Computed values

At the HSE06-D3(BJ)//r2SCAN+rVV10 level, the reaction O-Si(SiCl3)Cl(OH)* + H2O → O-Si(SiCl3)(OH)2* + HCl (co-reactant's ligand exchange; following O-H* + Si2Cl6 → O-Si(SiCl3)Cl2* + HCl and then O-Si(SiCl3)Cl2* + H2O → O-Si(SiCl3)Cl(OH)* + HCl; the grafted Si is bonded to one O of the surface; SiCl3 = trichlorosilyl) on α-cristobalite SiO2(101) with 4.9 single silanols per nm² (1.63 nm² cell) shows a slab ε_LUMO referenced to the vacuum level (after the step, any evolved gas removed) of -1.68 eV.